{"compound": "a-HfO2/ML-MoS2", "system": "Hf atom (bonded to 6 O at 1.98 to 2.28 Å; 2.7 Å from the defect's centre; 2.3 Å into the amorphous HfO2 from the interface) at interstitial H (charge +1; 0.2 Å into the amorphous HfO2 from the interface) in a stack", "method": "r²SCAN ΔSCF on HSE06+D3(BJ) geometries", "remark": "atoms' shifts narrowly missed their lab check; one small model of the interface; the frozen core made Hf's shifts 21% too large in test molecules", "core-level Hf 4f binding-energy shift (relative to the same atom without the defect) [eV]": 0.61}
{"compound": "monoclinic hafnium oxide", "system": "Si_Hf-v_O, charge -2, on the O site with 3 Hf at 2.04 to 2.14 Å, atom: Hf with 6 O at 2.04 to 2.27 Å and 1 Si at 2.81 Å, 2.2 Å from the defect", "method": "HSE06 ΔSCF on r²SCAN geometries", "remark": "such values missed their lab check, which had only other elements; the frozen core may make Hf's shifts 10 to 20% too large", "core-level Hf 4f binding-energy shift (relative to the perfect crystal) [eV]": -1.47}